Computed values

Crystal  Space group  System  Theory  Remark  Energy of cleavage [J m⁻²]
SnZnS2  Cm  sheet, 2 layers  HSE06+D3  -  0.30
CaOCl  C2/m  sheet, 1 layer  rVV10  -  0.24
Cu2SnBr6  R-3  sheet, 3 layers  rVV10  -  0.32
SbBO3  P-1  2D sheet, 1-layer  PET-OMat-S+D3(BJ) (machine-learned potential)  -  0.37
BiSeBr  P3m1  2D sheet, 2 ML  LDA  -  0.19
ScPS4  P-1  sheet, 1 layer  PET-OMat-S+D3(BJ) (machine-learned potential)  -  0.31
Sr2TeBr2  R-3m  2D sheet, 3 ML  HSE06+D3  doubtful: the cell may not be fully relaxed  0.14
β-InSe  -  2D sheet, 1-layer  LDA  -  0.16
InGaSTe  P-3m1  sheet, 2 layers  MACE-MPA-0+D3(BJ) (machine-learned potential)  -  0.43
In6TeS2Se3  Cm  2D sheet, 2 ML  PET-OMAD-S+D3(BJ) (machine-learned potential)  -  0.48
GeSeTe  P3m1  2D sheet, 3 ML  LDA  -  0.33
ZrSnSe4  P21/m  2D sheet, 2 ML  PET-OMAD-S+D3(BJ) (machine-learned potential)  -  0.67
ordered Hf0.5Ti0.5S0.5Se1.5  C2/m  2D sheet, 1-layer  rVV10  -  0.41
UO2F2  R-3m  2D sheet, 1-layer  rVV10+SOC  -  0.25
ordered W0.5Mo0.5STe  P2/m  2D sheet, 2 ML  PET-OMAD-S+D3(BJ) (machine-learned potential)  -  0.91
Zr2TiTe6  C2/m  sheet, 1 layer  r2SCAN+rVV10  -  0.35
ordered Hf0.6Zr0.4SSe  Cm  2D sheet, 2 ML  r2SCAN+D3(BJ)  -  0.35
InGaS3  Cmc21  2D sheet, 2 ML  rev-vdW-DF2  -  0.27
HgNO3I  Pnma  2D sheet, 2 ML  MACE-MPA-0+D3(BJ) (machine-learned potential)  -  0.30
SbP  P-1  2D sheet, 1-layer  rVV10  -  0.48
NbSe2Cl2  P-1  2D sheet, 1-layer  r2SCAN+D3(BJ)  -  0.27
GeI2  P-3m1  2D sheet, 2 ML  LDA  -  0.14
ordered MgBr0.5I1.5  Pm  2D sheet, 1-layer  r2SCAN+D3(BJ)  -  0.18
ZrSn4S10  C2/m  sheet, 1 layer  r2SCAN+D3(BJ)  -  0.29